InMe3 adsorbed on bare Ru(0001) (coverage 0.99 per nm², reacted: split into InCH3 (on Ru) and 2 × CH3 (on Ru), 2 In-C bonds opened) was studied in rev-vdW-DF2, where its shortest In(adsorbate)-Ru(surface) bond length equals 2.71 Å.